{"formula": "Si2N2O", "sg": "Cmc21", "case": "H_i–V_Si center, charge -2, spin 1/2, about C1 symmetry, nucleus: N with 3 Si at 1.72 to 1.75 Å, 2.65 Å from the atom with the most spin", "xc": "r²SCAN on HSE06 geometries", "¹⁴N quadrupole coupling constant e²qQ/h [MHz]": -1.75, "local spin population from Voronoi analysis [electrons]": 0.087}
{"formula": "a single Cu adatom on two layers of pseudomorphic Ni on Cu(111)", "xc": "transition-state theory on r²SCAN+rVV10 with PBEsol's prefactor", "remark": "not checked against measurements; the added element's arrangement is assumed", "surface-diffusion hop rate per path, lowest-barrier direction, 25 °C [s⁻¹]": 8.8e+10}
{"formula": "the reaction AlH(Me-amd)* → Al(Me-amd)* + H* on Ir(111)", "case": "Me-amd: N,N'-dimethylacetamidinate", "xc": "RPBE//rev-vdW-DF2", "remark": "a bond is so stretched that an adsorbate may be little more than its pieces", "intrinsic activation energy of the surface step, from the adsorbed reactant [eV]": 0.18}
{"formula": "near-interfacial H_i defect in an a-HfO2/a-In3GaZn2O8 stack", "case": "depth of 0.1 Å in amorphous HfO2 from interface 2, 1 O neighbor(s) in charge state +1, 1 Hf and 1 In neighbor(s) in charge state -1", "xc": "HISS", "remark": "one site in one model; a metastable level in HSE06; its depth differs with its charge; the same calculation in HSE06 missed its lab check", "ε(0/-1) − E_VBM, a-In3GaZn2O8 [eV]": 1.72}
{"formula": "tetragonal ZrO2:La,Ta (P42/nmc, 3.12% La and 3.12% Ta relative to all cations)", "case": "σ = 0, single SQS configuration, Zr30LaTaO64", "xc": "DFT (LDA)", "remark": "not checked against measurements", "min(apc, bpc, cpc) [angstrom]": 5.044, "intermediate axis length of the pseudocubic unit cell [angstrom]": 5.053, "largest pseudocubic lattice parameter [angstrom]": 5.127}
{"formula": "HfZrO4", "sg": "Pc", "case": "O_i defect, ordered alloy, lowest-energy configuration for each charge state", "xc": "DFT-HSE06", "remark": "not checked against measurements", "variation in defect formation energy with Fermi level at the top of the valence band, charge state -2, isotropic volume change of -1.5% [meV]": 137, "variation in defect formation energy with Fermi level at the top of the valence band, charge state -2, isotropic volume change of +1.5% [meV]": -139, "change in defect formation energy at -2% biaxial strain in the (001) plane for charge state -2, with the Fermi level at the VBM [meV]": -78, "change in defect formation energy at +2% biaxial strain in the (001) plane for charge state -2, with the Fermi level at the VBM [meV]": -74, "formation energy relative to the unstrained crystal at -1% strain under [100] uniaxial stress, charge -2, Fermi energy at the valence band edge [meV]": -46, "formation energy relative to the unstrained crystal at +1% strain under [100] uniaxial stress, charge -2, Fermi energy at the valence band edge [meV]": 25}
{"formula": "WO3", "sg": "P21/c", "case": "Mo_W defect", "xc": "DFT-HSE06", "remark": "not converged with the cell's size; less sure for a partly filled d or f shell; the carriers may be the host's own; the host's gap is unsure; a less sure level", "charge-state transition level (0/2−) referenced to the VBM [eV]": 2.60, "charge-state transition level (0/2−) under the CBM [eV]": 0.51}
{"formula": "CH3CH2CH2CH2* -> CH3CH2CH2CH* + H* on γ-TiAl(110) with Al termination", "xc": "rev-vdW-DF2", "remark": "not checked against measurements", "surface reaction energy ΔE, each adsorbate in its own cell [eV]": -0.55}
{"formula": "single Ca atom on unsupported 1H-phase WSe2 monolayer with one W atom removed", "xc": "HSE06+rVV10 on r²SCAN+rVV10 geometries", "remark": "the same calculation in r2SCAN+rVV10 missed its lab check", "Eb at the lowest-energy site, relative to the free atom (positive = bound) [eV]": 6.38, "ETS − E_free atom for penetration through the sheet [eV]": -3.90, "energy at the global minimum site vs. adatom on the pristine sheet [eV]": -5.63, "energy difference between the penetration transition state and an adatom on the pristine sheet, positive if the transition state is higher [eV]": -3.15}
{"formula": "aqueous cleavage of the Al-O bond of Al(OH)2(H2O)-OSi(OH)3 (a cluster model of a silicate of Al) by HF2⁻ with NH4⁺", "case": "microsolvated by 3 additional H2O, c(preassociated etchant) = 1 mol/L, entering ligand first adds to the metal center", "xc": "LC-ωPBE-D3(BJ)/SMD//B3LYP-D4", "remark": "this method missed its lab check; includes the metal's uptake of water; the metal may hold too few waters; forms with a further bridge, which can be much lower, were left out", "Gibbs free energy at 25 °C of the 3rd intermediate (bond uncleaved, newly coordinated non-aqua ligand on the metal) minus that of the isolated reactants [kJ mol⁻¹]": -39.8, "free energy of the product complex with respect to the isolated reactants at 25 °C [kJ mol⁻¹]": -51.9}
{"formula": "bare Pt(111) slab", "case": "MoO2Cl2 adsorbed on a full inhibitor layer of 3-hexyne (bound by hexyne → C6H9* + ½ H2; 3.0 per nm²), simulation cell cross-section 1.67 nm²", "xc": "transition-state theory on optB88-vdW//r²SCAN+rVV10", "remark": "not checked against measurements; with estimated vibrations", "Arrhenius activation energy for molecular desorption (400 °C) [eV]": 0.69, "250 °C rate constant for desorption as the intact molecule, as log10(k/s⁻¹)": 9.8, "400 °C rate constant for desorption as the intact molecule, as log10(k/s⁻¹)": 11.3, "550 °C rate constant for desorption as the intact molecule, as log10(k/s⁻¹)": 12.2}
{"formula": "a shorted capacitor of polar (Pca21) Hf0.5Zr0.5O2 (111) between V-ended VN(111) electrodes", "case": "6 cation planes thick, ordered alloy, rock-salt VN strained to fit the film, abrupt single-domain model, polarization counted from cubic fluorite", "xc": "spin-polarized r²SCAN+rVV10 on geometries relaxed without spin", "remark": "the same calculation in HSE06 missed its lab check; the electrode is strained by up to 6.9%; an electrode reconstructed", "electron injection barrier at the electrode from which the polarization points away [eV]": 1.02, "electron Schottky barrier height with polarization pointing toward the interface [eV]": 0.96, "hole injection barrier at the electrode from which the polarization points away [eV]": 3.59, "depth of the valence-band maximum below the electrode Fermi level (P toward the interface) [eV]": 3.65}